Computed values

compound	space group	system	method	result
beryllium cadmium telluride (Be4CdTe5)	I-4m2	ε_[001] = +0.8%, uniaxial	GFN1-xTB (tight binding)	lowest optical phonon frequency at Γ (imaginary shown as negative) 47.34 1/cm
Cl2SSr2	R-3m	-	vdW-DF-cx	bulk modulus B 19 GPa
Sc-Ru-Pt compound Sc2Ru3Pt	R-3m	-	HSE06	near-Fermi-level density of states (DOS, window half-width ≈ 0.2 eV) 0.401 states/eV per atom
Hf5Zr3O4	Cm	-	SevenNet-0 (machine-learned potential)	volume per atom 15.8 Å3/atom